First-principles data

Cu1 Pt1 Ru1 Ta1 (space group Pmmm) by r²SCAN → bulk resistivity at room temperature 10.3 micro-ohm cm
La2In3GaAl4 (space group Amm2) by MACE-MPA-0 (machine-learned potential) → average volume per atom 23.6 A^3/atom
Al3 Ir4 Ti1 (space group I4/mmm) by HSE (remark: doubtful: it relaxed to a cell whose proportions differ from the given one's by over 8%) → E_form -1.13 eV per atom
Al1 In1 Ni8 Sc2 (space group Immm) by HSE12s → mean density of states in a window of roughly ±0.4 eV centred on E_F 0.432 states/eV per atom, E_mix (ref. ScNi₄Al and ScNi₄In, both Cmmm) -2.435 meV per atom